Fd-3m YNi2(100) on P4/ncc Sr3SiO5(100) / r2SCAN+rVV10 / shortest distance across 2.13 Å / interface dipole 3.29 eV
GaN/AlxGa1−xN (x = 0.1875) heterojunction, coherently strained to (10−10)-oriented GaN / HSE06 + SOC / electron barrier from the first layer into the second 0.183 eV / calculated first layer's gap 3.222 eV / calculated second layer's gap 3.503 eV
crystalline HfTiN2 on amorphous HfO2 with 4.5 O/nm² between them / r2SCAN with HSE06 band edges (remark: a learned potential made the glass; doubtful) / hole barrier 3.577 eV
film of orthorhombic ZrO2(110) on cubic Au(110) / r2SCAN+rVV10 (remark: this method missed its lab check) / static permittivity of the film's bulk crystal along the normal 24.4 / electronic permittivity of the film's bulk crystal along the normal 5.11
P63mc GaN(11-20) on R-3m CaCN2(01-12) / r2SCAN+rVV10 / work of separation 0.80 J/m² / shortest distance across 2.07 Å / interface dipole 1.05 eV
film of orthorhombic CrB(010) on cubic PrH2(111) / r2SCAN+rVV10 / work of separation 2.63 J/m² / shortest distance across 1.65 Å / contact potential 1.54 eV
Tl(0001) on TaN(10−10) (tungsten carbide structure) / r2SCAN+rVV10 / work of separation 1.07 J/m² / work of adhesion (at most twice the metal's surface energy) 0.94 J/m² / contact angle 0 degrees / spacing 2.60 Å
β-(AlxIn1−x)2O3 (x = 0.75)/β-Ga2O3 heterojunction, coherently strained to (−201)-oriented β-Ga2O3 / a dielectric-dependent hybrid + SOC / electron barrier from the first layer into the second -1.009 eV / calculated first layer's gap 6.107 eV / calculated second layer's gap 5.050 eV
film of cubic NbRh3(111) on hexagonal FeSn(0001) / r2SCAN+rVV10 / work of separation 4.54 J/m² / shortest distance across 2.62 Å / contact potential 0.45 eV
Pm-3m ZrRh3(110) on Cc Cu2SnS3(010) / r2SCAN+rVV10 with HSE06 band edges (remark: this method failed a lab check: a barrier's change between two metals on one substrate) / electron barrier -0.06 eV / hole barrier 0.66 eV
P63/mmc LiO(0001) on P-3m1 SrMg2N2(0001) / r2SCAN+rVV10 with HSE06 band edges / valence offset (film less substrate) -1.42 eV / conduction offset (film less substrate) 0.00 eV
Cd(0001) on Si-ended La2SiO5(010) (X1 oxyorthosilicate structure) / r2SCAN+rVV10 with HSE06 band edges / electron barrier 2.21 eV
Al3Sc(111) on top of TiO2(001) (anatase structure) / r2SCAN+rVV10 / spacing 1.63 Å
film of tetragonal Hf3Si2(100) on tetragonal SnO2(100) / r2SCAN+rVV10 (remark: this method failed a lab check: work of separation) / work of separation 3.74 J/m²
tetragonal CuInSe2(101)/tetragonal AgGaSe2(101) stack / hybrid DFT (HSE06) (remark: not checked against measurements) / valence offset (film less substrate) 0.42 eV / conduction offset (film less substrate) -0.24 eV
Fm-3m Ir(110) on P212121 Ag2GeO3(001) / r2SCAN+rVV10 (remark: this method failed a lab check: work of separation) / work of separation 2.65 J/m²
SiC(111)B [F-43m]/cubic BP(111)A stack, fit 3 / r2SCAN+rVV10 (remark: not checked against measurements) / valence offset (film less substrate) -1.83 eV / conduction offset (film less substrate) -1.52 eV
film of tetragonal ZrSiO4(110) on cubic TaN(100) / r2SCAN+rVV10 (remark: an idealized interface; this method failed its lab check) / inverse interface capacitance with relaxed ions -1.2 m²/F / added equivalent oxide thickness with relaxed ions -0.4 Å
cubic C(111)/hexagonal BN(0001) stack / r2SCAN+rVV10 with HSE06 band edges / valence offset (film less substrate) -1.16 eV / conduction offset (film less substrate) -1.37 eV
R-3m PtTe(0001) on Pn-3m Cu2O(111) / r2SCAN+rVV10 with HSE06 band edges (remark: this method failed a lab check: a barrier's change between two metals on one substrate) / electron barrier 1.07 eV / hole barrier 0.88 eV
Cu(111) on top of TiO2(001) (anatase structure) / r2SCAN+rVV10 with HSE06 band edges / electron barrier 0.17 eV
VNi2Ga/4H-SiC(0001) / DFT (r2SCAN) / interface energy 1.58 J/m²
film of orthorhombic ZrO2(110) on cubic NiAl(110) / r2SCAN+rVV10 (remark: this method missed its lab check) / static permittivity of the film along the normal 24.3
a-Hf0.6Si0.4O2/4H-SiC gate stack / r2SCAN with hybrid band edges (remark: a learned potential made the glass) / hole barrier 2.457 eV